orthorhombic SrNiUSe3 (Cmcm, no. 63) was studied in DFT (r2SCAN), where its abs(CQ) for Ni equals 7.75 MHz and its highest-frequency Ni NQR line equals 3.88 MHz. hexagonal SmCrGe3 (P6_3/mmc, no. 194) was studied in DFT (r2SCAN), where its abs(CQ) for Ge equals 8.40 MHz and its highest-frequency Ge NQR line equals 1.40 MHz. orthorhombic BaMg (Imma, no. 74) was studied in DFT (r2SCAN), where its abs(CQ) for Mg equals 1.33 MHz and its highest-frequency Mg NQR line equals 0.362 MHz. Bi6GaO12 (R-3) was studied in DFT (r2SCAN), where its abs(CQ) for Ga equals 9.09 MHz and its highest-frequency Ga NQR line equals 4.54 MHz. NiNF (P-3m1) was studied in r2SCAN+rVV10, where its abs(CQ) for N equals 0.321 MHz, its highest-frequency N NQR line equals 0.241 MHz, its principal EFG component Vzz at the F site equals -2.67 ×10²¹ V/m² and its ηQ(F) equals 0.00. Within DFT (r2SCAN), Sr2ZrPd3As4 (P-4m2) is found to have an abs(CQ) for Zr of 20.5 MHz and a highest-frequency Zr NQR line of 6.16 MHz. triclinic BiNiO(AsO4) (P-1, no. 2) was studied in r2SCAN+U, where its abs(CQ) for Ni equals 9.99 MHz, its highest-frequency Ni NQR line equals 5.04 MHz, its principal EFG component Vzz at the As site equals -3.76 ×10²¹ V/m², its ηQ(As) equals 0.30, its abs(CQ) for As equals 28.2 MHz and its highest-frequency As NQR line equals 14.3 MHz. tetragonal Ca2ScAlO (P4/mmm, no. 123) was studied in DFT (r2SCAN), where its abs(CQ) for Sc equals 15.1 MHz, its highest-frequency Sc NQR line equals 3.23 MHz, its principal EFG component Vzz at the Al site equals -0.94 ×10²¹ V/m², its ηQ(Al) equals 0.00, its abs(CQ) for Al equals 3.33 MHz and its highest-frequency Al NQR line equals 0.999 MHz. Within DFT (r2SCAN), orthorhombic BaNiGa3 (Cmcm, no. 63) is found to have an abs(CQ) for Ni of 1.60 MHz and a highest-frequency Ni NQR line of 0.846 MHz. hexagonal Zr3PdPt2Zn3 (P-62m, no. 189) was studied in DFT (r2SCAN), where its abs(CQ) for Pd equals 46.9 MHz, its highest-frequency Pd NQR line equals 14.1 MHz, its principal EFG component Vzz at the Zn site equals 1.50 ×10²¹ V/m², its ηQ(Zn) equals 0.70, its abs(CQ) for Zn equals 4.43 MHz and its highest-frequency Zn NQR line equals 1.23 MHz. Within DFT (r2SCAN), ZrCuGa2 (P4/mmm) is found to have an abs(CQ) for Cu of 13.4 MHz, a highest-frequency Cu NQR line of 6.71 MHz, a principal EFG component Vzz at the Ga site of 8.95 ×10²¹ V/m², a ηQ(Ga) of 0.43, an abs(CQ) for Ga of 37.0 MHz and a highest-frequency Ga NQR line of 19.1 MHz. BaSrYWO6 (P-1) was studied in r2SCAN+U, where its abs(CQ) for Sr equals 44.9 MHz and its highest-frequency Sr NQR line equals 7.37 MHz.